First-principles data

According to HSE06 hybrid DFT, the (100) surface of KEuPdO3 in C2/m (12.6 Å film) has an electron affinity of 2.14 eV.
At the HSE06+D3 level, an ultrathin sheet of Ca2CdI6 in P-31m, trigonal (1L) shows an electron affinity of 3.39 eV.
At the HSE06 hybrid DFT level, a CdZn2S2Se(11-20) slab in R3m, rhombohedral (7.9 Å slab) shows an electron affinity of 3.55 eV.
At the r2SCAN+rVV10 level, an ultrathin sheet of CaTlI3 in P2_1/m, monoclinic (1L) shows an electron affinity of 2.55 eV.
According to EV93, a hexagonal gadolinium(III) oxide(11-20) slab (7.4 Å slab) has an electron affinity of 1.52 eV. Experiment gives Gd2O3 (Ia-3) an electron affinity of 2.5 eV.
At the DFT (PBEsol) level, a Ga3AlSeTe5(010) slab in Cm, monoclinic (8.3 Å slab) shows an electron affinity of 4.04 eV.
According to r2SCAN meta-GGA, a Cs2PaF7(001) slab in C2/c, monoclinic (13.9 Å slab) has an electron affinity of 3.58 eV.
At the r2SCAN meta-GGA level, a TiMoVO6(100) slab in P4_2nm, tetragonal (9.4 Å slab) shows an electron affinity of 5.42 eV.
According to HISS, the (001) surface of gamma-MnO2 in C2/m (10.5 Å film) (remark: not the ground state) has an electron affinity of 6.92 eV. When MnO2 (β, P42/mnm) is measured, the electron affinity is 5.29 eV (pyrolytic, n-type, high vacuum after heat treatment).
At the WC level, a Sc2MoO6(001) slab in P4_2/mnm, tetragonal (18.5 Å slab) shows an electron affinity of 2.43 eV.
According to MGGAC, an ultrathin sheet of TiSnSe4 in P2/c, monoclinic (2L) has an electron affinity of 5.65 eV.
According to DFT-LDA, a wurtzite-derived beryllium silicon nitride(100) slab (12.4 Å slab) has an electron affinity of 3.58 eV.
At the HSE06 hybrid DFT level, an ultrathin sheet of TlCuSe in P4/nmm, tetragonal (2L) shows an electron affinity of 2.43 eV.
At the rVV10 level, a sheet of Hf5SSe8Te in Cm (1 layer) shows an electron affinity of 5.01 eV.
At the r2SCAN+D3(BJ) level, a KGeF2Cl(010) slab in P2_1/m, monoclinic (5.9 Å slab) shows an electron affinity of 1.90 eV.
According to HSE06 hybrid DFT, the (100) surface of AcZnAsO in P4/nmm (4.1 Å film) has an electron affinity of 2.91 eV.